Simulation summary

r2SCAN+rVV10 predicts that AgCuMoTe4 (P222) has an enthalpy of mixing ΔH_mix from the P-42m end members Cu2MoTe4 and Ag2MoTe4 of -1.673 meV per atom.
LDA predicts that CuAg3Mo2Te8 (F222) (remark: doubtful: it includes the strain energy of another functional's geometry) has an enthalpy of mixing ΔH_mix from the P-42m end members Cu2MoTe4 and Ag2MoTe4 of 0.397 meV per atom.